{"compound": "α-cristobalite SiO2(101) with 4.9 single silanols per nm²", "system": "etch step (*CH2)2(*O)SiF + HF(g) + NH3(g) → (*CH2)(*O)SiF2 + *CH3 + NH3(g) (HF breaking the Si-C back bond, with NH3 as the proton's relay; CH2 in place of two of the site's O neighbours), 1.63 nm² cell", "method": "ωB97M-V//r2SCAN+rVV10 with a CCSD(T) cluster correction", "remark": "r2SCAN+rVV10 missed its lab check on barriers; a higher saddle may lie on the way; the saddle covers only a later part of the step", "reaction barrier with respect to the adsorbed reactant [eV]": 1.97, "energy of the transition state relative to the isolated reactants [eV]": 0.67}